r2SCAN meta-GGA gives Cr at the bcc Mo Σ17 (530)[001] symmetric tilt grain boundary (solute swapped for a Mo atom 0.5 Å from the plane of the boundary, one per 0.87 nm² of boundary area) (remark: this method missed its lab check) a segregation energy from a substitutional site in bulk Mo (negative if bound) of -0.41 eV.
DFT (PBEsol) gives Bi at the Mo(110)/Ru(0001) coincidence interface (one solute per 1.05 nm² of interface, lattice-matched at 15:16 surface cells with a 24.7° twist, mismatch strain of 3% and 0.9% taken up by Ru) (remark: not checked against measurements; an idealized interface, with no sites tried inside the Ru) a segregation energy from a substitutional site in bulk Mo (negative if bound) (most stable site) of -0.80 eV.